First-principles data

rev-vdW-DF2//r²SCAN+rVV10 gives the reaction Si-H* + SiH(NMe2)3 → Si-SiH(NMe2)2* + HNMe2 (ligand exchange on a hydrogen-ended surface) on Si(100)-(2×1) with H-Si-Si-H surface dimers (1.18 nm² cell) (remark: not checked against measurements) an activation barrier (from the adsorbed state) of 1.08 eV, a transition-state energy (relative to the separated reactants) of 0.55 eV, a reverse barrier (from the adsorbed products) of 0.78 eV and an overall barrier (largest rise from any state to a later one, desorption included) of 1.08 eV.

HSE06 + Boltzmann transport with a constant mean free path predicts that Pd16S7 (space group I-43m) (r2SCAN structure) (remark: the same calculation in r2SCAN missed its lab check) has an apparent carrier density from the size of the mean Hall coefficient at 295 K of 2.35 ×10²² cm⁻³ and a Hall mobility at 295 K per nm of mean free path of 0.874 cm²/(V s).